Calculated properties

Formula & Symmetry & Functional & Result \\
\hline
monoclinic Ba$_{3}$SiO$_{8}$PH & C2 & DFT (r2SCAN) & average volume per atom 14.2 Å3/atom \\
Cs3Rb(TeO3)2 & P-3m1 & r2SCAN+rVV10 & effective mass of electrons 1.50 m_e \\
tetragonal Re$_{2}$Rb$_{3}$NCl$_{10}$ & I4/mmm & r2SCAN+rVV10 & n(Cl 3p) per atom summed over filled states 5.5; band center ε_3p − E$_{VBM}$ of occupied Cl states -2.40 eV \\
hexagonal Ga$_{3}$ZnMg$_{3}$Ge$_{2}$ & P$\bar{6}$2m & DFT (r2SCAN) & Mg-site V$_{zz}$ 0.16 ×10²¹ V/m²; asymmetry parameter of the electric field gradient at Mg 0.56; modulus of the magnesium nuclear quadrupole coupling e²Qq/h 0.763 MHz; highest Mg NQR frequency 0.217 MHz; Zn-site V$_{zz}$ -0.64 ×10²¹ V/m²; asymmetry parameter of the electric field gradient at Zn 0.00 \\
Cs2RbBiF6 & Fm-3m & DFT (r2SCAN) & distance to the convex hull 19 meV per atom; cohesive energy (E$_{coh}$) 3.79 eV per atom; D$_{calc}$ 4.74 g cm⁻³; formation enthalpy with spin-orbit coupling -2.764 eV per atom \\
monoclinic MoMgF$_{5}$ & P2$_{1}$/c & r2SCAN+U & computed VBM–CBM gap 3.96 eV \\
trigonal Sn$_{2}$Ag$_{2}$ScLa & P3m1 & DFT (r2SCAN) & computed VBM–CBM gap 0.00 eV \\
monoclinic Au$_{2}$AgIrBa$_{8}$ & P2/m & DFT (r2SCAN) & average volume per atom 47.6 Å3/atom \\
orthorhombic BeNbSi & Pnma & DFT (r2SCAN) & ⟨V$_{Bader}$⟩(Nb) 14.3 Å^3; ⟨V$_{Bader}$⟩(Be) 3.1 Å^3; ⟨V$_{Bader}$⟩(Si) 20.4 Å^3 \\
SbSeF & P3m1 & r2SCAN+rVV10 & m$_{h}$* (ab plane) 1.1 m_e; c-axis hole mass m$_{h}$,c 0.30 m_e \\
orthorhombic Zr$_{5}$Si & Cmmm & DFT (r2SCAN) & ρλ along the worst axis 24.1 ×10⁻¹⁶ Ω m² \\
monoclinic Ac$_{2}$AsH$_{3}$ & C2/m & DFT (r2SCAN) & average volume per atom 19.4 Å3/atom \\
MgCrPd6 & P4/mmm & DFT (r2SCAN) & ħω_p 3.60 eV; RMS Fermi velocity 2.66 ×10⁵ m/s; ρλ 12.6 ×10⁻¹⁶ Ω m²; lowest plasma frequency ω$_{p}$ 3.16 eV; largest principal plasma frequency 3.81 eV; ρ$_{0λ}$ along the best axis 11.7 ×10⁻¹⁶ Ω m² \\
hexagonal CrMgN$_{2}$ & P6$_{3}$/mmc & DFT (r2SCAN) & average volume per atom 8.7 Å3/atom \\
rhombohedral GdPb$_{4}$Sb$_{3}$O$_{13}$ & R3m & DFT (r2SCAN) & magnetic moment at the Gd site 6.84 μ_B \\
TaW14Mo & Cmmm & DFT (r2SCAN) & imaginary part of the interband dielectric function at 0.5 eV 25; imaginary part of the interband dielectric function at 0.75 eV 27; imaginary part of the interband dielectric function at 1 eV 20; imaginary part of the interband dielectric function at 1.25 eV 24; imaginary part of the interband dielectric function at 1.5 eV 27; imaginary part of the interband dielectric function at 2 eV 25 \\
hexagonal Ga$_{3}$IrSr$_{2}$ & P6$_{3}$/mmc & DFT (r2SCAN) & CIE L* 76; CIELAB a* -3; CIELAB b* 3; metric chroma C*$_{ab}$ 4 \\
Nb3Se4S2 & P3m1 & r2SCAN+rVV10 & D$_{calc}$ 5.48 g cm⁻³ \\
monoclinic GeOF$_{2}$ & C2/m & r2SCAN+rVV10 & Ge-site V$_{zz}$ -8.86 ×10²¹ V/m²; asymmetry parameter of the electric field gradient at Ge 0.05; modulus of the germanium nuclear quadrupole coupling e²Qq/h 42.0 MHz; highest Ge NQR frequency 7.00 MHz; O-site V$_{zz}$ 13.1 ×10²¹ V/m²; asymmetry parameter of the electric field gradient at O 0.84 \\
orthorhombic NiO$_{4}$F$_{2}$ & Pca2$_{1}$ & r2SCAN+rVV10 & shear modulus μ 7.7 GPa; modulus of elasticity 19.9 GPa; Poisson ratio (ν) 0.29; D$_{calc}$ 2.99 g cm⁻³; bulk modulus 13.9 GPa; universal elastic anisotropy (A$_{U}$) 1.3 \\
monoclinic Bi$_{2}$Pd$_{3}$Ca & C2/m & DFT (r2SCAN) & volume-normalised absorption cross-section of a small spherical particle in water over 400–700 nm 20 μm²/μm³; volume-normalised absorption cross-section of a small spherical particle in water over 700–1350 nm 6.4 μm²/μm³ \\
trigonal LiKTeI$_{6}$ & P312 & r2SCAN+rVV10 & effective mass of electrons 1.10 m_e \\
cubic CrMg$_{6}$S$_{8}$ & Fm$\bar{3}$m & DFT (r2SCAN) & net magnetic moment μ 0.16 μB per atom \\
CsTlMoBr6 & P-31c & r2SCAN+U+rVV10 & in-plane (ab) electron effective mass 10 m_e; electron effective mass along c 8.7 m_e \\